First-principles data

## BaSrCd4P4 (space group C2/m), neutral Ba self-interstitial, cell size N_atoms = 30
PBE+D3(BJ) results
computed width of the largest electronic gap close to EF: 0.854 eV
computed electronic gap between occupied and empty levels: 0.000 eV

## TaMoS4 (space group Pmmn)
r2SCAN+rVV10 results
volume per atom: 18.8 Å^3/atom

## GaAl2As3, (100) film, about 10 Å thick ({110} on the underlying cubic axes), with P for the outermost As
HSE06@PBE results
ionization potential: 5.73 eV

## Ge5Si11 (space group Pm), neutral Ge self-interstitial, cell size N_atoms = 32
PBEsol results
largest atomic shift in the host crystal: 0.148 Å

## (110)-oriented ZrHfN2 surface (space group P4/mmm), 11.3 Å thin film
PBEsol results
γ_surf: 1.66 J/m²

## NiSi2 (space group P-3m1), (0001) surface, 15.9 Å film
PBEsol results
computed VBM–CBM gap: 0.00 eV

## Cs6OBr3Cl (space group R-3c)
revPBE+D3(BJ) results
remark: doubtful: it includes the strain energy of another functional's geometry
mixing energy relative to Cs6OCl4 and Cs6OBr4 in the R-3c structure: -4.565 meV/atom

## Mg2Cd3Te5 (space group Cm), neutral Mg self-interstitial, 30-atom supercell, referenced to the pure elements
PBE+D3(BJ) results
remark: doubtful: it includes the strain energy of another functional's geometry
E_form: 1.26 eV